DFT results

Compound, Space group, Method, low-frequency dielectric constant
Zn2Be2SeS3, "C2, no. 5", PBEsol, 8.6